We ran HSE06 on B2 Fe1 Ir1 Y1 (space group No. 119) and found that its volume is 13 Å³/atom. When Ag1 Sc1 Te2 (space group No. 122) is calculated with r²SCAN, the shear modulus (Hill average) is 7.40 GPa, the Young's modulus (Hill average) is 20.94 GPa, the elastic constant C11 is 47.64 GPa, the elastic constant C12 is 36.81 GPa and the elastic constant C13 is 38.67 GPa.